Computed values

low-density amorphous structure of InGaZnO4 at 4.75 grams per cubic centimetre, O atom (bonded to 2 Ga and 1 Zn; 3.78 Å from the defect) at an O vacancy holding two H (charge +2; as one H on metal and a hydroxyl; the missing O was bonded to 1 In and 3 Zn; nearest metals Zn at 1.9 Å, In at 1.9 Å, Zn at 2.0 Å, Zn at 3.1 Å and Zn at 3.2 Å)
functional: LAK on r2SCAN geometries
remark: such values missed their lab check; a learned potential made the glass
electric quadrupole coupling constant C_Q of the O-17 nucleus: 5.11 MHz

H atom transfer from adsorbed AlH(CH3)2 to the Al-terminated RuAl(100) surface, leaving Al(CH3)2*
functional: rev-vdW-DF2
remark: this method puts whole depositions too far uphill
surface reaction energy ΔE, each adsorbate in its own cell: 0.85 eV

gas-phase reaction Zr(OtBu)4 + NH3 → Zr(NH2)(OtBu)3 + tBuOH
functional: transition-state theory on ωB97M(2)//PBE0-D3(BJ)
remark: not checked against measurements; the saddle lies below the separated products; the barrier from the reactants' complex may be much higher
log10 of the pseudo-first-order rate constant in s⁻¹ at 100 Pa of co-reactant and 200 °C: -4.9
log10 of the pseudo-first-order rate constant in s⁻¹ at 100 Pa of co-reactant and 300 °C: -4.1
log10 of the pseudo-first-order rate constant in s⁻¹ at 100 Pa of co-reactant and 400 °C: -3.5

tetragonal zirconium trialuminide, structure optimized with r2SCAN
functional: r2SCAN + SOC
Sharvin conductance per unit area through the (001) plane: 0.292 ×10¹⁵ S/m²
Sharvin conductance per unit area through the (100) plane: 0.432 ×10¹⁵ S/m²
Sharvin conductance per unit area through the (110) plane: 0.430 ×10¹⁵ S/m²
Sharvin conductance per unit area through the (101) plane: 0.429 ×10¹⁵ S/m²
Sharvin conductance per unit area through the (111) plane: 0.427 ×10¹⁵ S/m²

initially clean Cu(100) after adsorption of 11.8 I atoms per nm², simulation cell with a 1.01 nm² cross-section parallel to the surface
functional: r2SCAN+rVV10
remark: a rebuilt layer, which a real surface needn't reach; from a provisional projection
mean I-Cu ICOHP for added I bonded to 4 Cu: -1.03 eV
avg. I-Cu bond order from ICOBI, added I on 4 Cu: 0.17

oxygen vacancy in amorphous In–Ga–Zn–O (In:Ga:Zn = 1:1:2), average over samples
functional: HSE06 (relaxed in HSE06) + transition-state theory with r2SCAN prefactors
remark: a learned potential made the glass; not checked against measurements
log10 D_eff [cm²/s] (T = 100 °C, E_F = CBM, trapping at q = 0): -19.4
log10 D_eff [cm²/s] (T = 200 °C, E_F = CBM, trapping at q = 0): -15.5
log10 D_eff [cm²/s] (T = 300 °C, E_F = CBM, trapping at q = 0): -13.0
log10 D_eff [cm²/s] (T = 400 °C, E_F = CBM, trapping at q = 0): -11.3

C (space group Fd-3m), recoiling C atom, bonded to 4 C, 184-atom cell at 0 K, kicked along [-0.04 -0.73 1], 35° from pointing at a bonded neighbour, on a line that passes 0.4 Å from the C atom 2.5 Å ahead, one trajectory after a recoil of 27.1 eV
functional: r2SCAN
remark: not checked against measurements
highest potential energy of any trajectory frame, referenced to the ideal crystal: 23.46 eV

the aqueous cleavage of the Si-N bond of Si(NH2)2(OH)-N(SiH3)2 (a cluster model of silicon nitride) by H3PO4, 3 further explicit waters, etchant at 1 mol/L, associative path
functional: ωB97M-V/SMD//B3LYP-D4
remark: this method missed its lab check; probably overstates the barrier, as another protonated group would leave first; ωB97M-V's Si-N barriers are far below those from measured etch rates
Gibbs free energy barrier at 25 °C (largest rise from the reactants or any preceding minimum, including off-path minima): 55.1 kJ mol⁻¹
decadic logarithm of the Eyring–Polanyi rate per bond in s⁻¹ at 25 °C with etchant at 1 mol dm⁻³: 3.1

dissociative ionization of gaseous Co(SiCl3)(CO) by electron impact to give Co(SiCl3) + CO⁺ + 2 e⁻
functional: PBE0-D3(BJ)//ωB97X-D3(BJ)
remark: not checked against measurements
thermodynamic energy threshold E_thr at 0 K: 15.48 eV

the gas-phase dissociation RuHF2⁺ → RuHF + F⁺
functional: ωB97M-V//ωB97X-D3(BJ)
remark: not checked against measurements; a ground state's spin is unsure
energy of dissociation at 0 K: 11.65 eV

pristine (0001) facet of α-phase Al2O3, Si atom (in CH3Cl2Si; bonded to C and 2 Cl, and to O of the surface) of reacted SiMeCl3 (split into CH3Cl2Si (on Al and O) and Cl (on Al)), surface coverage 0.73 nm⁻²
functional: r2SCAN ΔSCF on r2SCAN+rVV10 geometries
remark: not checked against measurements; other products may be lower
core-level Si 2p3/2 binding-energy shift (relative to Si bonded to C and 3 Cl in gaseous SiMeCl3): -1.10 eV
initial-state part of the Si 2p3/2 shift (relative to Si bonded to C and 3 Cl in gaseous SiMeCl3): -0.24 eV
final-state (screening) part of the Si 2p3/2 shift (relative to Si bonded to C and 3 Cl in gaseous SiMeCl3): -0.86 eV

ruthenium monosilicide (space group Pm-3m), boron trapped by the silicon vacancy, B with 4 Ru and 1 Si neighbors, incl. vacancy formation, μ_B from α-rhombohedral B, μ_Si from pure Si
functional: RPBE on rescaled r2SCAN geometries
remark: not checked against measurements
E_sol (no ZPE): 1.61 eV

cobalt monosilicide (space group P213), freestanding 1.1-nm-thick (100)-oriented thin film, 20-atomic-layer slab, both surfaces Co/Si-terminated and cut 0.87 Å above the next Co/Si layer, ordered O adlayer on the top surface at 5.2 atoms/nm²
functional: PBEsol on rescaled r2SCAN geometries
remark: not checked against measurements
energy of adsorption per oxygen atom from 1/2 O2, negative when bound, neglecting zero-point vibrations: -2.72 eV

one Sn atom on free-standing monolayer 1H-MoS2 with one Mo vacancy
functional: RPBE on r2SCAN+rVV10 geometries
remark: not checked against measurements; a trap on the path costs more to leave; leaving the opening costs more
barrier to cross the sheet from its landing position: 0.79 eV

monoclinic zirconia, Ru substituting for Zr (RuZr)
functional: DD-RSH-CAM
d_min(Ru–O), q = 0: 1.91 Å
off-center distance of the Ru dopant, charge state 0: 0.26 Å
d_min(Ru–O), q = -1: 1.99 Å
off-center distance of the Ru dopant, charge state -1: 0.25 Å
d_min(Ru–O), q = -2: 2.05 Å
off-center distance of the Ru dopant, charge state -2: 0.33 Å

gaseous [Cu(NEt2)]2
functional: PBE0-D3(BJ)
dipole moment μ: 0.09 D
HOMO level: -5.05 eV
computed HOMO-LUMO separation: 3.85 eV
zero point energy: 727.9 kJ mol⁻¹
entropy at 298 K and standard pressure: 553 J/(mol K)
harmonic vibrational frequency of the most intense IR band: 2957 cm⁻¹